Computed values

WC predicts that rock-salt AgBr (Fm-3m) ((111)-plane biaxial strain: +1%) (remark: doubtful) has a direction-averaged hole mass mh (harmonic mean) of 0.500 m_e. Experiment gives unstrained AgBr (Fm-3m) a hole mass of 1.1 m_e (polaron mass, cyclotron resonance).

PBEsol gives anatase HfO2 (I41/amd) (remark: doubtful) a direction-averaged hole mass mh (harmonic mean) of 1.066 m_e.